Simulation summary

compound, system, theory, remark, result
polar orthorhombic (Pca21) Hf₀.₅Zr₀.₅O₂ with Mg on 3.12% of the cation sites and compensating vacancies on 1.56% of the O sites, "(001)-oriented film at -1% epitaxial strain, biaxial, one Zr₁₆Hf₁₅MgO₆₃ special quasirandom structure, uniform switching through the t-phase", r2SCAN+rVV10, -, mean displacement of the anion sublattice relative to the cation sublattice 0.552 angstrom; Z* of an anion averaged over its travel -2.00 e
"thermal ALD of Al3Ta on Al-terminated Al3Ta(110) from TaCp(CO)4, then Al(CH3CH(CH2)CH3)3", "doses: 10 Pa for 2 s then 100 Pa for 10 s, with 5 s purges", a mean-field microkinetic model on rev-vdW-DF2 (worse than guessing on published processes), "this model missed its lab check; the model has no sink for the precursor's carbon, so any that stays limits growth; saturation is unsure, as dense layers rebuild the surface; no growth of Al3Ta, with solid C favoured; that may be false, as this functional puts deposition too far uphill; the co-reactant alone keeps depositing its own metal; not yet steady", net growth per cycle (GPC) of Al at 100 °C 0.18 atoms/nm²; net growth per cycle (GPC) of Ta at 100 °C 0.00 atoms/nm²